compound	symmetry	system	functional	result
monoclinic iron nitride (Fe₆N)	C2/m	-	DFT-r2SCAN	maximum on-site magnetic moment 2.66 Bohr magnetons; saturation magnetisation μ_0M_s 2.42 T; unsigned degree of spin polarisation at EF 9 %; lowest energy among non-FM spin configurations, referenced to FM 74 meV per magnetic atom
tetragonal ScAu₈ intermetallic	I4/mmm	-	DFT-r2SCAN	shear modulus 17 GPa; Young's modulus of elasticity 50 GPa
tetragonal barium zinc germanide (BaZn₄Ge₄)	I4/m	-	DFT-r2SCAN	volume 21 Å^3/atom
hexagonal sodium thorium chloride (Na₃ThCl₇)	P6₃mc	-	r²SCAN+rVV10	ΔHf -2.3 eV/atom
KCuF5	P-1	-	DFT-r2SCAN	magnetic moment per atom 0.0 Bohr magnetons per atom
orthorhombic Fe₃Rh₇ intermetallic	Cmmm	-	DFT-r2SCAN	ΔHf -0.1 eV/atom
hexagonal Mn₇V₄O₁₆(OH)₃	P6₃mc	-	r²SCAN+U+rVV10	volume 12 Å^3/atom
tetragonal rubidium nickel oxide (Rb₂NiO₂)	I4/mmm	-	r²SCAN+rVV10	maximum on-site magnetic moment 1.27 Bohr magnetons; saturation magnetisation μ_0M_s 0.00 T; lowest energy among non-FM spin configurations, referenced to FM -5 meV per magnetic atom
hexagonal lanthanum vanadium carbide (LaVC₂)	P6₃/mmc	without spin polarization	DFT-r2SCAN	D_calc 6.55 g/cc; cohesive energy 6.29 eV/atom; electronic density of states at the Fermi level N(EF) 0.46 per eV per atom
orthorhombic LaTh₂PS₄	Pmc2₁	-	DFT-r2SCAN	D_calc 6.44 g/cc; energy relative to competing phases 146 meV/atom; cohesive energy 5.98 eV/atom
orthorhombic Mn ferrite	Imma	-	DFT-HSE06	lowest energy among non-FM spin configurations, referenced to FM -211 meV per magnetic atom
triclinic sodium silver iodide (Na₂AgI₄)	P1̄	-	DFT-r2SCAN	volume 37 Å^3/atom
natisite-type Li₂TiGeO₅	-	-	DFT-HSE06	theoretical band gap Eg 5.5 eV
trigonal nickel zinc antimonide (NiZnSb₂)	P3̄m1	-	DFT-r2SCAN	ΔHf -0.1 eV/atom
monoclinic cobalt manganese fluoride (CoMnF₄)	P2	-	r²SCAN+U	ΔHf -2.6 eV/atom
hexagonal TiPtGa intermetallic	P6₃/mmc	-	DFT-r2SCAN	volume 15 Å^3/atom